| crystal | symmetry | case | method | result | experiment |
|---|---|---|---|---|---|
| orthorhombic germanium(II) sulfide | Pnma | - | DD-r2SCANH with spin-orbit coupling | calculated bandgap energy 1.8 eV | band gap 1.6 eV |
| Y3Cu4Ge4 | Immm | (011) surface | DFT-r2SCAN | vacuum work function 3.8 eV | - |
| ullmannite-type IrSbSe | P213 | - | r2SCAN+rVV10 | net magnetization 0.0 μB/atom | - |
| trigonal Hf2Ti3N4 | P-3m1 | - | r2SCAN+rVV10 | heat of formation -1.8 eV/atom | - |
| monoclinic RuAuSb6 | C2/m | V_Ru (q = 0), Ru-rich growth conditions | r2SCAN+rVV10 | E_f 1.9 eV | - |
| tetragonal Al8Si | I4/mmm | - | DFT-r2SCAN | net magnetization 0.0 μB/atom | - |
| monoclinic Na6Ni3MnSb2O12 | P2 | - | r2SCAN+U | heat of formation -1.8 eV/atom | - |
| L12 TaRh3 | Pm-3m | - | DFT-r2SCAN | modulus of rigidity (G) 165 GPa; Young's modulus 416 GPa | - |